First-principles data

Q: What does PBEsol + transition-state theory with r2SCAN vibrations give for Al on Mo's site paired with one Mo vacancy in Al8Mo3 (C2/m) (cell with β = 101°) (remark: the same calculation in r2SCAN missed its lab check on diffusion in compounds; a lower path may exist; an unusually large prefactor, for which the harmonic approximation is untested)?
A: The log10(D_defect,a / cm² s⁻¹) at 300 °C is -45.3.

Q: What does r2SCAN + transition-state theory with r2SCAN vibrations give for interstitial niobium in NbSi2 (niobium disilicide) (P6_222) (remark: this method missed its lab check on diffusion in compounds; a lower path may exist)?
A: The log10 of the basal-plane defect diffusion coefficient in cm²/s at 300 °C is -12.8.

Q: What does PBEsol + transition-state theory with r2SCAN vibrations give for the Al vacancy on Al-terminated C2/m CuAl(11-1) (top atoms shifted to the lowest form found in the cut's own cell, cell with β = 125°) (remark: the same calculation in r2SCAN missed its lab check on pure metals' adatoms; its lowest form is Al vacancy plus Al on Cu's site plus Cu on Al's site; another, rearranged cut of this plane is lower; this form of the face wouldn't be stable in equilibrium; the path runs obliquely to this direction)?
A: The log10 of the surface-defect hopping diffusivity in cm²/s at 300 °C, transverse to [1-10] is -14.4, the log10 of the surface-layer thickness–diffusivity product for mass transport (δD, cm^3 s^-1), 100 °C, across [1-10], at exact stoichiometry is -34.4, the log10 of the surface-layer thickness–diffusivity product for mass transport (δD, cm^3 s^-1), 300 °C, across [1-10], at exact stoichiometry is -25.2 and the log10 of the surface-layer thickness–diffusivity product for mass transport (δD, cm^3 s^-1), 400 °C, across [1-10], at exact stoichiometry is -22.7.

Q: What does RPBE + transition-state theory with r2SCAN vibrations give for a vacant titanium site in TiSi2 (titanium disilicide) (Cmcm) (remark: the same calculation in r2SCAN missed its lab check on diffusion in compounds; a lower path may exist)?
A: The base-10 logarithm of the b-axis defect diffusivity in cm²/s at 300 °C is -50.5.

Task: estimate the r2SCAN + transition-state theory with r2SCAN vibrations result for a vacant aluminum site in Al3Cu2 (P-3m1) (remark: this method missed its lab check on diffusion in compounds; its lowest form is Cu vacancy plus Cu on Al's site).
Answer: log10 of the defect diffusion coefficient along the c axis in cm²/s at 300 °C -10.2

Q: What does r2SCAN + transition-state theory with r2SCAN vibrations give for Li on Al's site paired with one Al vacancy in LiAl (Fd-3m) (remark: this method missed its lab check on diffusion in compounds; its lowest form is Li vacancy plus 2 × Li on Al's site)?
A: The log10 Dd (Dd in cm²/s, diffusivity of the defect itself, T = 300 °C) is -14.3.

Task: estimate the PBEsol + transition-state theory with r2SCAN vibrations result for a vacant silicon site in Ta2Si (ditantalum silicide) (I4/mcm) (remark: the same calculation in r2SCAN missed its lab check on diffusion in compounds).
Answer: log10 of the defect diffusion coefficient along the c axis in cm²/s at 300 °C -14.6

Q: What does r2SCAN + transition-state theory with r2SCAN vibrations give for the silicon vacancy on the Si/Ti-terminated (001) face of TiSi in the FeB structure (bulk-terminated, minimum-surface-energy termination) (remark: this method missed its lab check on pure metals' adatoms; may include the magnetism of the slab's underside; uses lower magnetic states in which it wasn't relaxed; this ideal face wouldn't be stable in equilibrium)?
A: The log10 of the surface-defect hopping diffusivity in cm²/s at 300 °C, transverse to [010] is -23.4, the log10 of the surface-layer thickness–diffusivity product for mass transport (δD, cm^3 s^-1), 100 °C, across [010], at exact stoichiometry is -63.4, the log10 of the surface-layer thickness–diffusivity product for mass transport (δD, cm^3 s^-1), 300 °C, across [010], at exact stoichiometry is -43.8 and the log10 of the surface-layer thickness–diffusivity product for mass transport (δD, cm^3 s^-1), 400 °C, across [010], at exact stoichiometry is -38.3.